First-principles data

With r2SCAN + Landauer transport, we obtain for the Σ31 (7-32)[11-2] symmetric tilt grain boundary in CsCl-type RuAl (remark: this method missed its lab check on pure metals' clean boundaries; may not be converged) an ASR (area-specific resistance) of 0.808 fΩ m², an electron reflection coefficient R (mean) of 52.1 % and an area-normalized Landauer conductance of 0.6442 ×10¹⁵ S/m².

Calculations on the symmetric tilt boundary on the (22-45) plane of hcp hafnium, rotation axis [1-100] with PBEsol + Landauer transport (remark: the same calculation in r2SCAN missed its lab check; may depend on the cell's size) yield an ASR (area-specific resistance) of 2.99 fΩ m², an electron reflection coefficient R (mean) of 62.2 % and an area-normalized Landauer conductance of 0.2079 ×10¹⁵ S/m².

Calculations on the bcc Mo(110) / Ta-terminated CuAl2-type Ta2Si(110) junction (from bottom to top, interface supercell of 10:3 surface cells, strain no more than 2%, close-packed rows 1° off those of the crystal before) with PBEsol+SOC + Landauer transport (remark: the same calculation in r2SCAN missed its lab check on sharp joins of pure metals; an idealized interface) yield an ASR (area-specific resistance) of 4.38 fΩ m², an average electron reflection coefficient, incident from the bottom Mo of 87.6 %, a mean electron reflection probability for incidence from the upper Ta2Si of 44.6 % and an area-normalized Landauer conductance of 0.1509 ×10¹⁵ S/m².

Calculations on the asymmetric 43.2° grain boundary (5 -8 4)/(-10 -2 1) (Σ35) in bcc Mo with LAK + Landauer transport (remark: the same calculation in r2SCAN missed its lab check) yield an ASR (area-specific resistance) of 0.999 fΩ m², a 1 − T̄ for electrons incident from the (5 -8 4) grain (T̄ = mean transmission probability) of 53.3 %, a 1 − T̄ for electrons incident from the (-10 -2 1) grain (T̄ = mean transmission probability) of 54.7 % and an area-normalized Landauer conductance of 0.5409 ×10¹⁵ S/m².

Calculations on the hcp Ti(0001)–bcc Mo(110) contact (the lowest in energy of 3 small samples, listed from the bottom up, matched at 14:15 surface cells, strained by up to 0.7%, close-packed rows parallel, with about 25% of the atoms exchanged at random between the two interfacial planes) with LDA + Landauer transport (remark: the same calculation in r2SCAN missed its lab check on sharp joins of pure metals; the mixing is imposed, and needn't be stable; may not be converged; its magnetic state is unsure) yield an ASR (area-specific resistance) of 2.08 fΩ m², an average electron reflection coefficient, incident from the bottom Ti of 56.6 %, an average reflection probability R for electrons incident from the upper Mo side of 74.2 % and an area-normalized Landauer conductance of 0.3138 ×10¹⁵ S/m².

With PBEsol+SOC + Landauer transport, we obtain for the Σ13 (320)[001] symmetric tilt grain boundary in rock-salt TaC (remark: the same calculation in r2SCAN missed its lab check on pure metals' clean boundaries) an ASR (area-specific resistance) of 1.37 fΩ m², an electron reflection coefficient R (mean) of 59.3 % and an area-normalized Landauer conductance of 0.4317 ×10¹⁵ S/m².

With LAK + Landauer transport, we obtain for the asymmetric 48° grain boundary (0 -1 0)/(3 -2 0) in δ-Ni2Si (remark: the same calculation in r2SCAN missed its lab check on pure metals' clean boundaries; may depend on the cell's size; may not be converged) an ASR (area-specific resistance) of 1.75 fΩ m², a 1 − T̄ for electrons incident from the (0 -1 0) grain (T̄ = mean transmission probability) of 51.6 %, a 1 − T̄ for electrons incident from the (3 -2 0) grain (T̄ = mean transmission probability) of 54.0 % and an area-normalized Landauer conductance of 0.3011 ×10¹⁵ S/m².

With PBEsol + Landauer transport, we obtain for the hcp Ti(0001) / Si-terminated fluorite CoSi2(111) junction (listed from the bottom up, matched at 12:7 surface cells, strained by up to 1.1%, each crystal's close-packed rows turned from the last one's by 11°) (remark: the same calculation in r2SCAN missed its lab check on sharp joins of pure metals; an idealized interface; may not be converged; its magnetic state is unsure) an ASR (area-specific resistance) of 2.62 fΩ m², an average electron reflection coefficient, incident from the bottom Ti of 64.4 %, a mean electron reflection probability for incidence from the upper CoSi2 of 68.9 % and an area-normalized Landauer conductance of 0.2542 ×10¹⁵ S/m².

Calculations on the Σ41 (443)[1-10] symmetric tilt grain boundary in bcc W with PBEsol + Landauer transport (remark: the same calculation in r2SCAN missed its lab check) yield an ASR (area-specific resistance) of 1.52 fΩ m², an electron reflection coefficient R (mean) of 58.4 % and an area-normalized Landauer conductance of 0.3853 ×10¹⁵ S/m².

Calculations on the Σ3 (110) twist grain boundary in fcc Ag with r2SCAN + Landauer transport (remark: this method missed its lab check; a lower structure may exist) yield an ASR (area-specific resistance) of 0.274 fΩ m², an electron reflection coefficient R (mean) of 19.9 % and an area-normalized Landauer conductance of 0.7261 ×10¹⁵ S/m².

With r2SCAN + Landauer transport, we obtain for the asymmetric 40° grain boundary (8 -5 2)/(1 -3 1) in L10 TiAl (remark: this method missed its lab check on pure metals' clean boundaries; a form of nearly equal energy has another resistance; without spin, though a magnetic state lies lower; its magnetic state is unsure; its electronic or magnetic state is unsure) an ASR (area-specific resistance) of 1.75 fΩ m², a 1 − T̄ for electrons incident from the (8 -5 2) grain (T̄ = mean transmission probability) of 59.7 %, a 1 − T̄ for electrons incident from the (1 -3 1) grain (T̄ = mean transmission probability) of 60.0 % and an area-normalized Landauer conductance of 0.3423 ×10¹⁵ S/m².

With r2SCAN + Landauer transport, we obtain for the sigma-3 asymmetric tilt grain boundary (55-1)/(117) with tilt axis [1-10] in fcc Rh (remark: this method missed its lab check) an ASR (area-specific resistance) of 0.305 fΩ m², a 1 − T̄ for electrons incident from the (55-1) grain (T̄ = mean transmission probability) of 40.9 %, a 1 − T̄ for electrons incident from the (117) grain (T̄ = mean transmission probability) of 42.5 % and an area-normalized Landauer conductance of 1.365 ×10¹⁵ S/m².

Calculations on the CsCl-type IrAl(110) / 7.9 Cl atoms per nm² / CsCl-type IrAl(110) junction (listed from the bottom up, close-packed rows parallel) with PBEsol + Landauer transport (remark: the same calculation in r2SCAN missed its lab check on sharp joins of pure metals; an idealized interface) yield an ASR (area-specific resistance) of 10.1 fΩ m², an electron reflection coefficient R (mean) of 76.5 % and an area-normalized Landauer conductance of 0.07565 ×10¹⁵ S/m².

With r2SCAN + Landauer transport, we obtain for the bcc Mo(110) / about 10 Å of melt-quenched W2N / bcc Mo(110) junction (mean of 3 small samples, listed from the bottom up, close-packed rows parallel) (remark: this method missed its lab check on sharp joins of pure metals; a learned potential made the glass; the film has reacted with the leads) an ASR (area-specific resistance) of 3.10 fΩ m².

Calculations on the sigma-3 asymmetric tilt grain boundary (11-1)/(-1-15) with tilt axis [1-10] in fcc Cu with PBEsol + Landauer transport (remark: the same calculation in r2SCAN missed its lab check; a lower structure may exist) yield an ASR (area-specific resistance) of 0.120 fΩ m², a 1 − T̄ for electrons incident from the (11-1) grain (T̄ = mean transmission probability) of 11.2 %, a 1 − T̄ for electrons incident from the (-1-15) grain (T̄ = mean transmission probability) of 12.6 % and an area-normalized Landauer conductance of 0.9902 ×10¹⁵ S/m².

Calculations on the bcc Mo(110) / L12 Al3Zr(111) junction (listed from the bottom up, matched at 12:3 surface cells, strained by up to 2.9%, close-packed rows parallel) with PBEsol + Landauer transport (remark: the same calculation in r2SCAN missed its lab check on sharp joins of pure metals; an idealized interface) yield an ASR (area-specific resistance) of 1.58 fΩ m², an average electron reflection coefficient, incident from the bottom Mo of 67.8 %, a mean electron reflection probability for incidence from the upper Al3Zr of 51.8 % and an area-normalized Landauer conductance of 0.3782 ×10¹⁵ S/m².

With PBEsol + Landauer transport, we obtain for the bcc Mo(110) / D022 Al3Nb(112) junction (listed from the bottom up, matched at 12:3 surface cells, strained by up to 0.7%, close-packed rows parallel) (remark: the same calculation in r2SCAN missed its lab check on sharp joins of pure metals; an idealized interface; sensitive to the cell, as the crystal has few channels) an ASR (area-specific resistance) of 8.25 fΩ m², an average electron reflection coefficient, incident from the bottom Mo of 93.8 %, a mean electron reflection probability for incidence from the upper Al3Nb of 31.0 % and an area-normalized Landauer conductance of 0.07562 ×10¹⁵ S/m².

With LAK + Landauer transport, we obtain for the Σ21 (541)[-111] symmetric tilt grain boundary in fcc Au (remark: the same calculation in r2SCAN missed its lab check; may depend on the cell's size) an ASR (area-specific resistance) of 0.115 fΩ m², an electron reflection coefficient R (mean) of 9.32 % and an area-normalized Landauer conductance of 0.8131 ×10¹⁵ S/m².

Calculations on the Σ31 (7-32)[11-2] symmetric tilt grain boundary in fcc Ir with r2SCAN + Landauer transport (remark: this method missed its lab check; may not be converged) yield an ASR (area-specific resistance) of 0.501 fΩ m², an electron reflection coefficient R (mean) of 50.4 % and an area-normalized Landauer conductance of 1.007 ×10¹⁵ S/m².

With r2SCAN + Landauer transport, we obtain for the L1_2 Al3Sc(111) homojunction at an interfacial C coverage of 8.1 atoms nm⁻² (stacking from bottom to top, close-packed rows parallel, leads aligned) (remark: this method missed its lab check on sharp joins of pure metals; an idealized interface; a lower structure may exist) an ASR (area-specific resistance) of 1.93 fΩ m², an electron reflection coefficient R (mean) of 51.3 % and an area-normalized Landauer conductance of 0.2656 ×10¹⁵ S/m².

Calculations on the Mo(110)/Ta2ON/Mo(110) heterostructure with bcc Mo and a melt-and-quench Ta2ON layer of about 10 Å (minimum-energy sample out of 3 small ones, bottom layer first, close-packed directions ∥) with r2SCAN + Landauer transport (remark: this method missed its lab check on sharp joins of pure metals; a learned potential made the glass; the film is partly ordered) yield an ASR (area-specific resistance) of 7.53 fΩ m², an electron reflection coefficient R (mean) of 89.7 % and an area-normalized Landauer conductance of 0.1192 ×10¹⁵ S/m².

Calculations on the antiphase boundary on (1 1 0) with displacement vector 1/2[1 -1 0] in L12 Al3Lu with r2SCAN + Landauer transport (remark: this method missed its lab check on pure metals' clean boundaries) yield an ASR (area-specific resistance) of 1.47 fΩ m², an electron reflection coefficient R (mean) of 45.7 % and an area-normalized Landauer conductance of 0.3102 ×10¹⁵ S/m².

With PBEsol + Landauer transport, we obtain for the N-terminated rock-salt TiN(111) / hcp Ru(0001) junction (from bottom to top, interface supercell of 7:9 surface cells, strain no more than 1.2%, close-packed rows 19° off those of the crystal before) (remark: the same calculation in r2SCAN missed its lab check on sharp joins of pure metals; an idealized interface) an ASR (area-specific resistance) of 1.12 fΩ m², a ⟨R⟩ for electrons incident from the bottom TiN of 58.1 %, an average reflection probability R for electrons incident from the upper Ru side of 67.5 % and an area-normalized Landauer conductance of 0.5586 ×10¹⁵ S/m².

Calculations on the (102)[010] symmetric tilt grain boundary in θ-CuAl2 with r2SCAN + Landauer transport (remark: this method missed its lab check on pure metals' clean boundaries; may include another fault beside the boundary) yield an ASR (area-specific resistance) of 0.815 fΩ m², an electron reflection coefficient R (mean) of 45.8 % and an area-normalized Landauer conductance of 0.5623 ×10¹⁵ S/m².

With LAK + Landauer transport, we obtain for the (32-51) twin boundary in WC-type WC (remark: the same calculation in r2SCAN missed its lab check on pure metals' clean boundaries; a lower structure may exist) an ASR (area-specific resistance) of 13.7 fΩ m², an electron reflection coefficient R (mean) of 73.6 % and an area-normalized Landauer conductance of 0.05382 ×10¹⁵ S/m².

Calculations on the fcc Ir(111) / C49 ZrSi2(001) junction (listed from the bottom up, matched at 17:4 surface cells, strained by up to 1.6%, each crystal's close-packed rows turned from the last one's by 11°) with PBEsol+SOC + Landauer transport (remark: the same calculation in r2SCAN missed its lab check on sharp joins of pure metals; an idealized interface; may not be converged) yield an ASR (area-specific resistance) of 3.50 fΩ m², an average electron reflection coefficient, incident from the bottom Ir of 89.1 %, a mean electron reflection probability for incidence from the upper ZrSi2 of 48.0 % and an area-normalized Landauer conductance of 0.1960 ×10¹⁵ S/m².

Calculations on the CsCl-type NiAl(110)–rock-salt TaN(111)–CsCl-type NiAl(110) trilayer with 15 atomic planes of Ta-terminated TaN (written from the bottom layer up, lattice-matched with 8:11:8 surface cells, strains up to 2.4%, close-packed rows misoriented by 8° at the lower interface and 8° at the upper) with PBEsol + Landauer transport (remark: the same calculation in r2SCAN missed its lab check on sharp joins of pure metals; an idealized interface; a layer is distorted or partly rebuilt; a lower structure may exist) yield an ASR (area-specific resistance) of 3.25 fΩ m², an electron reflection coefficient R (mean) of 77.0 % and an area-normalized Landauer conductance of 0.2372 ×10¹⁵ S/m².

With LAK + Landauer transport, we obtain for the (43-72) twin boundary in hcp Ru (remark: the same calculation in r2SCAN missed its lab check) an ASR (area-specific resistance) of 0.611 fΩ m², an electron reflection coefficient R (mean) of 48.1 % and an area-normalized Landauer conductance of 0.7878 ×10¹⁵ S/m².

Calculations on the Σ13 (320)[001] symmetric tilt grain boundary in fluorite CoSi2 with PBEsol + Landauer transport (remark: the same calculation in r2SCAN missed its lab check on pure metals' clean boundaries; a lower structure may exist; may depend on the cell's size; its magnetic state is unsure) yield an ASR (area-specific resistance) of 2.07 fΩ m², an electron reflection coefficient R (mean) of 62.6 % and an area-normalized Landauer conductance of 0.3023 ×10¹⁵ S/m².

Calculations on the Σ41 (338)[1-10] symmetric tilt grain boundary in bcc Ta with r2SCAN + Landauer transport (remark: this method missed its lab check; may depend on the cell's size) yield an ASR (area-specific resistance) of 0.763 fΩ m², an electron reflection coefficient R (mean) of 57.0 % and an area-normalized Landauer conductance of 0.7475 ×10¹⁵ S/m².

Calculations on the Σ39 (752)[-111] symmetric tilt grain boundary in CsCl-type NiAl with r2SCAN + Landauer transport (remark: this method missed its lab check on pure metals' clean boundaries) yield an ASR (area-specific resistance) of 0.802 fΩ m², an electron reflection coefficient R (mean) of 45.6 % and an area-normalized Landauer conductance of 0.5684 ×10¹⁵ S/m².

With LAK + Landauer transport, we obtain for the bcc Nb(110) / bcc W(110) junction (listed from the bottom up, strained by up to 2.1%, close-packed rows parallel) (remark: the same calculation in r2SCAN missed its lab check; an idealized interface) an ASR (area-specific resistance) of 1.61 fΩ m², an average electron reflection coefficient, incident from the bottom Nb of 78.5 %, an average reflection probability R for electrons incident from the upper W side of 45.9 % and an area-normalized Landauer conductance of 0.3853 ×10¹⁵ S/m².